Simulation summary

Calculations on SnCuPtSc (F-43m, no. 216) with r2SCAN (remark: doubtful) yield a refractive index n (λ = 589 nm) of 2.554.
With TPSS, we obtain for BiPt2SbAs2 (P21, no. 4) (remark: doubtful) a refractive index n (λ = 589 nm) of 4.726.
Measurements on ZrO2 (phase not stated) find a refractive index of 2.2 (at 633 nm). Calculations on ZrO2 (zirconia) (Pnma, no. 62) with PBEsol (remark: doubtful: two programs disagree under PBEsol) yield a refractive index n (λ = 589 nm) of 2.180.